DFT results

At the HSE06 level, a (11-20)-oriented SrZrPI surface [R3m, No. 160] (8.1 Å thick) (remark: doubtful) shows an electron affinity of 2.1 eV.
At the PBEsol level, the V_Ag[0] defect in Ag6TeO8 [R-3, No. 148] (calculated in a cell of 30 atoms) shows a mean density of states in a window of roughly ±0.4 eV centred on E_F of 0.382 states/eV per atom.
According to HSE06, the Bi_Sn defect in ScPt9Sn2 [P4/mmm, No. 123] (site fraction 1/4) has a mean density of states in a window of roughly ±0.4 eV centred on E_F of 0.337 states/eV per atom.
According to optB88-vdW, a neutral Y-on-Ag antisite in YPdAuAg [I-4m2] (32-atom cell, from the pure elements) (remark: doubtful: it includes the strain energy of another functional's geometry) has a formation enthalpy of 0.5 eV.
According to HISS, a 2D sheet of GeSSe [Pmm2, No. 25] (3 layers thick) (remark: doubtful) has an ionization energy of 4.7 eV.
According to PET-OMat-S (machine-learned potential), a neutral P-on-Be antisite in Sr2BeP2 [Cmc21] (30-atom cell, from the pure elements) has a formation enthalpy of 0.9 eV.
According to HSE06, a neutral Rh vacancy in LaHfRh2 [P4/mmm] (32-atom cell) has a mean density of states in a window of roughly ±0.4 eV centred on E_F of 0.642 states/eV per atom.
According to PBEsol, the Sn_Ga defect in a sheet of GaAlSe3 (site fraction 1/6) has an a-axis length of 3.653 Å, a b-axis lattice constant of 13.12 Å, an out-of-plane distance between the outermost atoms of 9.056 Å, an average of the 4 shortest interatomic distances from the doping site of 2.841 Å and a per-atom area change ΔA/A_0 of 1.972 %.
At the r2SCAN level, a (001)-oriented Sb5Se8 surface [F-43m, No. 216] (11.7 Å thick) shows an average nearest-neighbor distance of 2.618 Å, a distance between the top and bottom atomic planes of the slab of 8.858 Å and a shortest interatomic distance d_min of 2.600 Å.
At the HSE06 level, the Au_Ti defect in LT-TiPtGe (site fraction 1/8) shows a calculated maximum gap around the Fermi energy of 1.005 eV and a calculated gap between the highest occupied and lowest unoccupied levels of 0.000 eV.
At the PET-OMat-S (machine-learned potential) level, SrPb2Te2Se [C2, No. 5] shows a formation energy from the elements of -0.9 eV/atom.
According to PBEsol, the Co_Ge defect in stannite copper zinc germanium sulfide (site fraction 1/4) (remark: doubtful: the moment doesn't fit the electron count, so bands are partly filled on this k-mesh) has a total magnetic moment per cell of 2.111 Bohr magnetons and a highest spin magnetic moment among all atomic sites of 1.483 Bohr magnetons.
According to r2SCAN+SOC, the V_Cu[0] defect (site 3 of 4) in Pt2NiCu5 [Pmmm, No. 47] (32-atom host supercell, chemical potentials taken from the elemental phases) (remark: doubtful: it includes the strain energy of another functional's geometry) has a formation enthalpy of 1.3 eV.
According to PBEsol+U, B3 zinc oxide has a calculated maximum gap around the Fermi energy of 1.011 eV and a calculated gap between the highest occupied and lowest unoccupied levels of 1.011 eV. Experiment gives it a band gap of 3.27 eV (zinc blende).
According to HSE06+D3(BJ), a 2D sheet of Nb3Te2 [I4/mmm, No. 139] (1 ML) has a calculated band gap of 0.0 eV.
At the PBEsol level, a (110)-oriented Zr3FeN surface [Cmcm, No. 63] (12.5 Å thick) shows a WF of 3.1 eV.